{"formula": "orthorhombic BaMg2SeS2", "sg": "Immm, orthorhombic", "case": "under uniaxial strain of +1.5% in the [001] direction", "xc": "GLLB-SC", "computed minimum direct band gap [eV]": 3.913}
{"formula": "hexagonal SrCuP", "sg": "P6_3/mmc, hexagonal", "case": "fixed BaCuP cell", "xc": "DFT-PBEsol", "density of states within about 0.2 eV of the Fermi energy [states/eV per atom]": 0.210}
{"formula": "NbIr", "sg": "P4/mmm", "case": "-1.6% biaxial strain in the (110) plane", "xc": "DFT-HSE06", "remark": "without LO-TO splitting", "highest optical phonon frequency at Γ [cm⁻¹]": 221}
{"formula": "trigonal Si3C", "sg": "P3m1, trigonal", "case": "P = 9 GPa", "xc": "SOGGA", "cell volume per atom [A^3/atom]": 12.5}
{"formula": "orthorhombic SiGe", "sg": "Pmma, orthorhombic", "case": "biaxial ε∥ = +4.5%, (010) plane", "xc": "DFT-r2SCAN", "strain energy [meV per atom]": 48.68, "avg. in-plane stress (+ = tension) [GPa]": 7.632}
{"formula": "trigonal SrMn2Cl6", "sg": "P-31m, trigonal", "xc": "LDA+U", "maximum atom-resolved spin moment [Bohr magnetons]": 4.582}
{"formula": "triclinic TiTeSe2S2", "sg": "P-1, triclinic", "xc": "rVV10", "formation energy per atom [eV per atom]": -0.61}
{"formula": "monoclinic Al2In2PAsSb2", "sg": "Cm, monoclinic", "xc": "DFT-r2SCAN", "maximum phonon frequency at Γ (simulation cell) [cm⁻¹]": 351.5, "mixing energy relative to In4PAsSb2 and Al4PAsSb2 in the Cm structure [meV per atom]": 11.32}